DFT results

At the DFT-r2SCAN level, Pt substituting for Pd (12-fold site) in La3Pd5Si in C2/m (1 in 20) shows a substitution energy E$_{sub}$ of -0.55 eV. At the DFT-HSE06 level, the (100) surface of SrIn2I4 in C2/m (12.2 Å film) shows an ionisation energy of 6.13 eV. At the PBEsol+D3(BJ) level, the (11-20) surface of InAuSb2 in P3m1 (4.3 Å film) shows an average DOS within approximately ±0.2 eV of the Fermi level of 0.775 states/eV per atom. According to DFT-r2SCAN, a neutral C interstitial in GdPd2O4 in I41/a (28-atom cell, from the pure elements) has an E$_{f}$ of 1.74 eV. At the vdW-DF2 level, Pb substituting for Al in Ba3AlO5 in I4/mcm (1 in 8) shows an average DOS within approximately ±0.4 eV of the Fermi level of 0.880 states/eV per atom. At the r²SCAN-L level, a neutral Mg vacancy in MgCu2 in P63/mmc (36-atom cell) shows an average DOS within approximately ±0.4 eV of the Fermi level of 0.379 states/eV per atom. At the DFT-r2SCAN level, a (100)-oriented MoFeRhNi surface in I$\bar{4}$m2, no. 119 (slab thickness = 5.5 Å) (remark: doubtful: it includes the strain energy of another functional's geometry) shows a surface energy of 2.74 J m-2. At the DFT-r2SCAN level, Fe substituting for Hf in HfO2 in P42/nmc (6.25% Fe) shows a computed HOMO-LUMO gap of 1.150 eV. At the DFT (LDA) level, a (100)-oriented Y$_{5}$SiSe$_{4}$ surface in I4/m, no. 87 (slab thickness = 18.1 Å) shows a workfunction of 2.69 eV. According to DFT-PBEsol, the (11-20) surface of BaAgZn2 in R-3m (9.0 Å film) has an average DOS within approximately ±0.2 eV of the Fermi level of 0.685 states/eV per atom. According to SCAN+rVV10, a (010)-oriented CsAsH$_{2}$ surface in Cm, no. 8 (slab thickness = 14.8 Å) has an ionisation energy of 3.51 eV. According to r²SCAN+SOC, Ca2Pd6As3 in P-62m has an average DOS within approximately ±0.4 eV of the Fermi level of 0.322 states/eV per atom. According to r²SCAN+SOC, substitutional Hf on the Zr site (Hf$_{Zr}$) (11-fold site) in Zr$_{2}$Sn in P6$_{3}$/mmc, no. 194 (substituted fraction x = 1/24) (remark: doubtful: it includes the strain energy of another functional's geometry) has a substitution energy E$_{sub}$ of 0.31 eV. At the BEEF-vdW level, the (010) surface of HfZrCoSi2 in C2/m (7.7 Å film) (remark: doubtful: it includes the strain energy of another functional's geometry) shows a surface energy of 2.58 J m-2. According to HSEsol, a (10$\bar{1}$0)-oriented Y$_{6}$AlSb$_{2}$ surface in P$\bar{6}$2m, no. 189 (slab thickness = 7.1 Å) (remark: doubtful: it includes the strain energy of another functional's geometry) has a surface energy of 0.97 J m-2. At the HISS level, a (100)-oriented ZrTiSn surface in I4/mmm, no. 139 (slab thickness = 7.9 Å) shows an average DOS within approximately ±0.2 eV of the Fermi level of 0.533 states/eV per atom and a spin polarisation near the Fermi level of 3.35 %. At the BLYP level, the (001) surface of Ba2InO4 in I4/mmm (19.8 Å film) shows a workfunction of 3.89 eV. According to DFT-PBEsol, a slab model of the (110) surface of Cu$_{4}$Al (slab thickness ca. 12 Å, Miller indices {210} referred to the underlying cubic lattice) has an a of 3.600 Å, a b of 8.107 Å, a nearest-neighbor distance averaged over all atoms of 2.490 Å and a distance between the outermost atomic planes of 11.04 Å. According to DFT-r2SCAN, a neutral Si antisite on the Mn site (6-fold site) in yttrium manganese silicide (YMn4Si2) in Cmmm, no. 65 (28-site supercell) (remark: doubtful: the cells may be in different spin or electronic states, so their differences needn't come from the stated change) has an average outward movement of the atoms coordinating the defect site of 0.069 Å and a maximum change in position of a host atom of 0.126 Å. According to r²SCAN+rVV10, a nanosheet of SrPb$_{2}$O$_{2}$Cl$_{2}$ in C2/m, no. 12 (1L nanosheet) has a formation energy of -1.88 eV/atom. According to r²SCAN+SOC, a slab model of the (100) surface of PdPb$_{2}$ (~14 Å thick) has a workfunction of 3.89 eV. According to DFT-HSE06, CaMnRuGe$_{2}$ in I$\bar{4}$m2, no. 119 has an average DOS within approximately ±0.4 eV of the Fermi level of 0.304 states/eV per atom, a spin polarisation near the Fermi level of -6.12 % and a largest local magnetic moment (spin contribution) of 3.994 Bohr magnetons. According to MS0, substitutional In on the Al site (In$_{Al}$) in BiRu$_{2}$AlO$_{6}$ in R3, no. 146 (substituted fraction x = 1/4) (remark: doubtful: it includes the strain energy of another functional's geometry) has a substitution energy E$_{sub}$ of 3.49 eV. According to DFT-r2SCAN, substitutional Ge on the Si site (Ge$_{Si}$) (9-fold site) in ZrTaIr$_{2}$Si$_{2}$ in P2$_{1}$/m, no. 11 (substituted fraction x = 1/8) has an average DOS within approximately ±0.4 eV of the Fermi level of 0.448 states/eV per atom.